Simulation summary

[DFT (r2SCAN)] Ti substituting for Sc at the coincidence interface of Al3Sc(111) with Si-terminated 3C-SiC(111), one solute atom per 1.16 nm², matched at 4:13 surface cells, rotated by 13.9°, SiC strained by 4.1% and 4.1% (remark: not checked against measurements; an idealized interface, with no sites tried inside the SiC; the conductor would break within itself first; includes a transfer of charge that parted faces wouldn't have): free-surface segregation energy E_seg^FS (solute on the SiC fracture surface, referenced to a substitutional site in bulk Al₃Sc, negative if bound) = 1.92 eV